With r2SCAN+U, we obtain for Ga4Cr2O9 (gallium chromium oxide) [No. 165] a bulk modulus of 235 GPa.